Calculations on MgSn5O6 (P3m1) with LDA yield a calculated electronic band gap of 0.83 eV.
With PBEsol, we obtain for double perovskite Cs$_{2}$AgInF$_{6}$ (Fm$\bar{3}$m) a modulus of rigidity (Hill average) of 13.88 GPa, a Hill Young's modulus E$_{H}$ of 37.96 GPa, a second-order elastic constant C$_{11}$ of 68.10 GPa, a second-order elastic constant C$_{12}$ of 37.68 GPa, a second-order elastic constant C$_{44}$ of 13.05 GPa and a Hill-averaged Poisson ratio of 0.368.
With PBEsol, we obtain for zinc-blende boron phosphide (F$\bar{4}$3m) a directionally averaged hole effective mass (harmonic mean) of 0.277 m0.
With PBE, we obtain for BeZnSeTe (P3m1) a CBM effective mass of 0.20 m0.